Simulation summary

compound, symmetry, case, functional, remark, result
In2AlBN4, No. 8, -, rev-vdW-DF2, doubtful: it includes the strain energy of another functional's geometry, formation energy per atom -0.35 eV/atom
SnPd2Te4Se2, No. 156, at the lattice parameters of TiPd2Te4Se2, PBE+D3(BJ), -, "near-Fermi-level density of states (DOS, window half-width ≈ 0.2 eV) 0.447 states/eV per atom"
AlTaO4, P-4m2, at 4.5 GPa, PBEsol, -, relative volume change -2.130 %
TiMoC, No. 156, -, optB88-vdW, -, formation energy per atom -0.52 eV/atom
BaCoOSe, No. 63, -, PET-OMat-S (machine-learned potential), without LO-TO splitting, highest-frequency Γ mode without LO–TO splitting 602 cm-1
VNiSi, F-43m, -, vdW-DF2, -, "near-Fermi-level density of states (DOS, window half-width ≈ 0.2 eV) 1.315 states/eV per atom; average Fermi velocity 1.225 10⁵ m/s; near-E_F spin polarization 91.47 %; largest atomic spin magnetic moment 0.876 Bohr magnetons"
ordered WSe1.5S0.5, No. 8, -, HSE06@PBE, -, calculated bandgap 1.44 eV
Ti2CdSi, No. 47, -, PBEsol, -, cell volume per atom 16.0 A^3/atom
WTe3O12, No. 25, -, r2SCAN+rVV10, doubtful, "near-Fermi-level density of states (DOS, window half-width ≈ 0.4 eV) 0.170 states/eV per atom"
In2GaSe2S, -, "2D sheet, +1.5% uniaxial strain along the shortest lattice vector, other dimensions fixed", PBEsol, -, ionization potential 6.01 eV
Na2TaNbO6, No. 148, -, LDA, doubtful, hole eff. mass (directional harmonic avg.) 3.516 mₑ
InGaAsSb, No. 160, +3.6% equibiaxial strain in (0001), revPBE, -, lowest Γ-point phonon frequency excluding acoustic modes (imaginary reported as negative) 42.36 cm-1
Mg3Pb2SiCl18, -, 2D sheet, HSE06@PBE, -, calculated bandgap 2.90 eV
MoW2N3, No. 190, +1% equibiaxial strain in (11-20), PBEsol, doubtful: the cell's symmetry or starting geometry may have kept it from a lower structure, ⟨d_NN⟩ 2.180 angstrom; min. N–1NN distance 2.172 angstrom; longest N–neighbour distance in the first coordination sphere 2.202 angstrom
PbSnO2, -, "2D sheet, under an in-plane biaxial strain of +0.8%", WC, -, ionization potential 4.37 eV
HfMoTi2O8, No. 35, -, HSEsol, -, largest atomic spin magnetic moment 1.570 Bohr magnetons
WNbVSi6, P2, -2.4% uniaxial strain along [001], LDA, -, "near-Fermi-level density of states (DOS, window half-width ≈ 0.2 eV) 0.400 states/eV per atom"
AgBaGaF6, P312, -, PET-MAD-S 1.6 (machine-learned potential), -, formation energy per atom -2.97 eV/atom
Sc2YAlO6, No. 146, -, LDA, doubtful, hole eff. mass (directional harmonic avg.) 1.253 mₑ
NaLiFe2F6, No. 38, +1% [100] uniaxial strain, SevenNet-l3i5 (machine-learned potential), doubtful: it relaxed to a cell whose proportions differ from the given one's by over 8%, total energy per atom referenced to zero strain 0.260 meV atom⁻¹; uniaxial tensile stress (negative in compression) 0.686 GPa
quartz-type GaAsO4, -, +1% equibiaxial strain in (0001), PBE, -, total energy per atom referenced to zero strain 0.295 meV atom⁻¹; avg. in-plane stress (+ = tension) 0.574 GPa
rock-salt LiCl, Fm-3m, "+4.5% biaxial strain in the (110) plane, other dimensions held", PBEsol, doubtful, hole eff. mass (directional harmonic avg.) 1.140 mₑ
Ga3AlO6, Cm, -1.5% biaxial strain in the (010) plane, PBEsol, doubtful, hole eff. mass (directional harmonic avg.) 0.865 mₑ
Tl9Sb2AsS9, P3m1, +2% biaxial strain in the (11-20) plane, PBE, doubtful, hole eff. mass (directional harmonic avg.) 1.483 mₑ